With HSE06, we obtain for Cs2NaZnF6 in Fm-3m (-1% biaxial strain in the (111) plane) a calculated bandgap energy of 0.0 eV.
Calculations on LaErLi2Si2 in P-3m1 (on the lattice of LaErCu2Si2) with HISS yield a calculated bandgap energy of 0.0 eV.
Calculations on Ru7Si2O12 in C2/c with HSE06 yield a calculated bandgap energy of 0.0 eV.
With HSE06+D3, we obtain for ordered BBr1.5I1.5 in Pm (at 4 GPa) a calculated bandgap energy of 3.3 eV.
Calculations on HgInGa4Se8 in P-42m (-1% biaxial strain in the (001) plane) with HSE06 yield a calculated bandgap energy of 0.0 eV.
With GW (G₀W₀@PBEsol), we obtain for GaAl3BP5 in R3m (-0.5% biaxial strain in the (10-10) plane) a calculated bandgap energy of 1.8 eV.
Calculations on Ti2NbS3Te3 in P3m1 (on the lattice of Hf2NbS3Te3) with HSE06+D3(BJ) yield a calculated bandgap energy of 0.0 eV.
Calculations on vacancy-ordered double perovskite Rb2PtCl6 (+1% biaxial strain in the (001) plane) with DD-RSH-CAM yield a calculated bandgap energy of 5.0 eV.